Computed values

PbMgLu (space group I4/mmm, tetragonal) by isotropic Eliashberg theory in r²SCAN -> superconducting temperature by isotropic Eliashberg theory in r2SCAN 0.0 K